{"compound": "Cu2CdSnS3Se", "space_group": "Cm, monoclinic", "system": "Cm-ordered, unlike-pair fraction 50%", "method": "GGA-PBEsol", "calculated electronic band gap [eV]": 0.00}
{"compound": "Rb3SbTe4", "space_group": "I-43m", "method": "HSE", "calculated electronic band gap [eV]": 1.52}
{"compound": "Rb3CoH6", "space_group": "Fm-3m, cubic", "method": "GGA-PBEsol", "calculated electronic band gap [eV]": 1.90}
{"compound": "SrPb4Se4S", "space_group": "Immm", "method": "r²SCAN", "calculated electronic band gap [eV]": 1.24}
{"compound": "Cr3Co4", "space_group": "I4/mmm, tetragonal", "method": "GGA-PBEsol", "remark": "doubtful: it relaxed to a cell whose proportions differ from the given one's by over 8%", "calculated electronic band gap [eV]": 0.00}
{"compound": "C8H4N2Se2", "space_group": "P21/c, monoclinic", "system": "under an applied pressure of 0.5 GPa", "method": "MN12-SX", "calculated electronic band gap [eV]": 3.67}
{"compound": "SrMoS3", "space_group": "Pm-3m", "system": "at 6 GPa", "method": "HSE", "calculated electronic band gap [eV]": 0.00}
{"compound": "Tl2SnSeTe", "space_group": "P21/m, monoclinic", "method": "GGA-PBEsol", "calculated electronic band gap [eV]": 0.36}
{"compound": "IrNiAg3Pt2", "space_group": "Cm, monoclinic", "method": "GGA-PBEsol", "calculated electronic band gap [eV]": 0.00}
{"compound": "C12H12CrO6", "space_group": "R3, rhombohedral", "method": "HSE06+D3(BJ)", "calculated electronic band gap [eV]": 4.42}
{"compound": "PdNSe2F6", "space_group": "Cmmm, orthorhombic", "method": "r2SCAN+D3(BJ)", "calculated electronic band gap [eV]": 0.00}
{"compound": "CS2", "space_group": "P42/mnm", "method": "DFT-LDA", "calculated electronic band gap [eV]": 2.33}
{"compound": "RhPdIn2", "space_group": "P4/mmm, tetragonal", "system": "P4/mmm-ordered, unlike-pair fraction 33%", "method": "r²SCAN", "calculated electronic band gap [eV]": 0.00}
{"compound": "Cu2SnTe3", "space_group": "Cmc21, orthorhombic", "system": "+2% equibiaxial strain in (001)", "method": "GGA-PBEsol", "calculated electronic band gap [eV]": 0.00}
{"compound": "Hf3VCo2Ge3", "space_group": "Amm2, orthorhombic", "method": "DFT-LDA", "calculated electronic band gap [eV]": 0.00}
{"compound": "TaNb2Cu2Al7", "space_group": "Cm", "method": "HSE", "calculated electronic band gap [eV]": 0.00}